First-principles data

compound & space group & theory & result \\
\hline
KEuBr$_3$ & R$\bar{3}$ & r2SCAN+rVV10 & m$_n$* parallel to the (001) plane 0.37 m_0; m$_e$* along c 0.40 m_0 \\
Ac$_2$ClF$_5$ & Immm & r²SCAN & m$_e$* along c 0.44 m_0; a-axis electron effective mass 0.47 m_0; electron effective mass along the b axis 0.75 m_0 \\
Y$_2$InNpO$_8$ & Cmmm & r²SCAN & electron effective mass along the b axis 44 m_0 \\
C$_4$H$_{16}$B$_{10}$ & C2/c & r2SCAN+rVV10 & electron effective mass along a direction 6° from [001] 1.3 m_0; electron effective mass along the b axis 1.3 m_0; m$_n$* at 6° to the bc-plane normal 1.7 m_0 \\